Formula, System, Functional, Remark, Principal component of A(¹⁴N) with the smallest absolute value [MHz], Intermediate-magnitude principal value of the ¹⁴N hyperfine tensor [MHz], A(¹⁴N) principal value (largest in magnitude) [MHz], Core-polarization contribution to the ¹⁴N isotropic hyperfine coupling constant [MHz]
GaN, "F-Al pair (F_N–Al_Ga), charge +1, spin 1/2, about Cs symmetry, nucleus: N with 4 Ga at 1.94 Å, 1.94 Å from the atom with the most spin", HSE06 hybrid DFT, this charge is never the stable one, 28.2, 28.5, 39.1, -3.04
AlN, "Ge-Ca pair (Ge_Al–Ca_Al), charge -1, spin 1/2, about C1 symmetry, nucleus: N with 3 Al at 1.87 to 1.89 Å and 1 Ge at 2.01 Å, 2.01 Å from the atom with the most spin", HSE06 hybrid DFT, this charge is never the stable one, 61.1, 61.4, 76.6, -4.00